Computed values

When NiMnTe3 (R-3) is calculated with r2SCAN meta-GGA, the electrons per atom (filled shells, Ni 3d) is 8.8, the band centre from the Fermi level (filled shells, Ni 3d) is -2.34 eV, the electrons per atom (filled shells, Mn 3d) is 5.5, the band centre from the Fermi level (filled shells, Mn 3d) is -3.46 eV, the electrons per atom (filled shells, Te 5s) is 1.9 and the band centre from the Fermi level (filled shells, Te 5s) is -11.63 eV.

We ran r2SCAN meta-GGA on hexagonal Zr$_{6}$Ge$_{2}$B (P$\bar{6}$2m) and found that its electrons per atom (filled shells, Zr 4d) is 3.0, its band centre from the Fermi level (filled shells, Zr 4d) is -1.45 eV, its electrons per atom (filled shells, Ge 4s) is 1.3, its band centre from the Fermi level (filled shells, Ge 4s) is -8.63 eV, its electrons per atom (filled shells, Ge 4p) is 3.1 and its band centre from the Fermi level (filled shells, Ge 4p) is -2.51 eV.

We ran r2SCAN meta-GGA on hexagonal Hf$_{3}$NiRh$_{2}$Al$_{3}$ intermetallic (P$\bar{6}$2m) and found that its electrons per atom (filled shells, Al 3p) is 2.4 and its band centre from the Fermi level (filled shells, Al 3p) is -3.12 eV.

When triclinic C$_{15}$H$_{10}$ClNO$_{4}$S (P$\bar{1}$) is calculated with r2SCAN+rVV10, the electrons per atom (filled shells, N 2p) is 3.7, the band centre from the valence band top (filled shells, N 2p) is -5.66 eV, the electrons per atom (filled shells, S 3p) is 1.4, the band centre from the valence band top (filled shells, S 3p) is -7.66 eV, the electrons per atom (filled shells, Cl 3p) is 5.1 and the band centre from the valence band top (filled shells, Cl 3p) is -3.13 eV.

When orthorhombic niobium ruthenium silicide Nb$_{2}$Ru$_{5}$Si (Pbam) is calculated with r2SCAN meta-GGA, the electrons per atom (filled shells, Nb 4d) is 4.0, the band centre from the Fermi level (filled shells, Nb 4d) is -3.22 eV, the electrons per atom (filled shells, Ru 4d) is 7.3, the band centre from the Fermi level (filled shells, Ru 4d) is -2.73 eV, the electrons per atom (filled shells, Si 3p) is 2.8 and the band centre from the Fermi level (filled shells, Si 3p) is -4.22 eV.

When rhombohedral Co$_{3}$B$_{7}$O$_{13}$I (R3c) is calculated with r2SCAN+U, the electrons per atom (filled shells, I 5p) is 5.5 and the band centre from the valence band top (filled shells, I 5p) is -1.41 eV.

We ran r2SCAN meta-GGA on MgNi (Fd-3m) and found that its electrons per atom (filled shells, Ni 3d) is 9.0 and its band centre from the Fermi level (filled shells, Ni 3d) is -1.84 eV.

We ran r2SCAN meta-GGA on tetragonal Ta$_{2}$Pd$_{9}$Ag intermetallic (P4/mmm) and found that its electrons per atom (filled shells, Ta 5d) is 3.6, its band centre from the Fermi level (filled shells, Ta 5d) is -3.69 eV, its electrons per atom (filled shells, Pd 4d) is 9.3, its band centre from the Fermi level (filled shells, Pd 4d) is -3.36 eV, its electrons per atom (filled shells, Ag 4d) is 9.8 and its band centre from the Fermi level (filled shells, Ag 4d) is -4.20 eV.

We ran r2SCAN meta-GGA on tetragonal potassium indium germanide KInGe (P4/nmm) and found that its electrons per atom (filled shells, Ge 4s) is 1.5, its band centre from the Fermi level (filled shells, Ge 4s) is -7.72 eV, its electrons per atom (filled shells, Ge 4p) is 3.1 and its band centre from the Fermi level (filled shells, Ge 4p) is -2.09 eV.

We ran r2SCAN meta-GGA on Ti3Ta2C4 (C2/m) and found that its electrons per atom (filled shells, Ti 3d) is 2.8, its band centre from the Fermi level (filled shells, Ti 3d) is -3.12 eV, its electrons per atom (filled shells, Ta 5d) is 3.8, its electrons per atom (filled shells, C 2p) is 3.3 and its band centre from the Fermi level (filled shells, C 2p) is -3.93 eV.

We ran r2SCAN meta-GGA on Pd5AlSn (P4/mmm) and found that its electrons per atom (filled shells, Sn 5p) is 2.5 and its band centre from the Fermi level (filled shells, Sn 5p) is -3.11 eV.

We ran r2SCAN meta-GGA on tetragonal Ru$_{2}$TaIn intermetallic (P4/mmm) and found that its electrons per atom (filled shells, Ru 4d) is 7.4, its band centre from the Fermi level (filled shells, Ru 4d) is -2.85 eV, its electrons per atom (filled shells, Ta 5d) is 3.7, its band centre from the Fermi level (filled shells, Ta 5d) is -3.54 eV, its electrons per atom (filled shells, In 5s) is 0.9 and its band centre from the Fermi level (filled shells, In 5s) is -7.44 eV.

We ran r2SCAN meta-GGA on kröhnkite-type Na$_{2}$Cd(SeO$_{4}$)$_{2}$·2H$_{2}$O and found that its electrons per atom (filled shells, Cd 4d) is 9.9, its band centre from the valence band top (filled shells, Cd 4d) is -5.66 eV, its electrons per atom (filled shells, H 1s) is 0.4, its band centre from the valence band top (filled shells, H 1s) is -6.68 eV, its electrons per atom (filled shells, Se 4p) is 1.4 and its band centre from the valence band top (filled shells, Se 4p) is -5.07 eV.

We ran r2SCAN+rVV10 on tetragonal bismuth uranium telluride BiUTe (P4/nmm) and found that its electrons per atom (filled shells, Bi 6s) is 1.7, its band centre from the Fermi level (filled shells, Bi 6s) is -10.96 eV, its electrons per atom (filled shells, Bi 6p) is 3.2, its band centre from the Fermi level (filled shells, Bi 6p) is -2.76 eV, its electrons per atom (filled shells, U 6d) is 2.3 and its electrons per atom (filled shells, U 5f) is 3.1.

When monoclinic nickel copper arsenide NiCuAs$_{6}$ (C2/m) is calculated with r2SCAN meta-GGA, the electrons per atom (filled shells, As 4p) is 3.4 and the band centre from the Fermi level (filled shells, As 4p) is -3.89 eV.

We ran r2SCAN meta-GGA on rhombohedral Pt$_{2}$CuAg intermetallic (R3m) and found that its electrons per atom (filled shells, Pt 5d) is 9.1, its band centre from the Fermi level (filled shells, Pt 5d) is -3.15 eV, its electrons per atom (filled shells, Cu 3d) is 9.8, its band centre from the Fermi level (filled shells, Cu 3d) is -2.22 eV, its electrons per atom (filled shells, Ag 4d) is 9.9 and its band centre from the Fermi level (filled shells, Ag 4d) is -4.62 eV.